First-principles data

| Formula | Space group | Method | Remark | Mixing enthalpy (reference states: Ir and Ru, both in space group Fm-3m) [meV atom⁻¹] |
|---|---|---|---|---|
| tetragonal IrRu | P4/mmm | WC | doubtful: it includes the strain energy of another functional's geometry | -76.68 |